{"compound": "In2Si2O7", "space_group": "C2/m", "system": "Sb substituting for In, 1 in 10", "method": "DFT-HSE06", "computed maximum bandgap in the neighbourhood of the Fermi energy [eV]": 3.288, "computed energy gap between occupied and unoccupied states [eV]": 3.288}